Calculated properties

At the r2SCAN + spin-orbit coupling level, scandium orthoaluminate in #11 shows an Eg (r2SCAN+SOC) of 5.43 eV. At the r2SCAN + spin-orbit coupling level, Cs₂YbBr₄ in #139 shows an Eg (r2SCAN+SOC) of 0.31 eV. At the r2SCAN + spin-orbit coupling level, GaHCl2 in C2/c shows an Eg (r2SCAN+SOC) of 5.30 eV. At the r2SCAN + spin-orbit coupling level, Rb₄KCuSb₂ in #166 shows an Eg (r2SCAN+SOC) of 1.15 eV. According to r2SCAN + spin-orbit coupling, K₂PtC₂ in #164 has an Eg (r2SCAN+SOC) of 0.78 eV. According to r2SCAN + spin-orbit coupling, Rb2Ca3Br8 in C2/m has an Eg (r2SCAN+SOC) of 5.20 eV. According to r2SCAN + spin-orbit coupling, Ag₂ZrSe₂S in #12 has an Eg (r2SCAN+SOC) of 0.97 eV. According to r2SCAN + spin-orbit coupling, BaScIO6 in P312 has an Eg (r2SCAN+SOC) of 3.18 eV. According to r2SCAN + spin-orbit coupling, SrSnSe₂ in #166 has an Eg (r2SCAN+SOC) of 1.30 eV. At the r2SCAN + spin-orbit coupling level, Na₂CeCdO₄ in #10 shows an Eg (r2SCAN+SOC) of 2.21 eV. According to r2SCAN + spin-orbit coupling, Li₄AsF in #36 has an Eg (r2SCAN+SOC) of 2.36 eV. At the r2SCAN + spin-orbit coupling level, TlPbRhF₆ in #163 shows an Eg (r2SCAN+SOC) of 2.17 eV.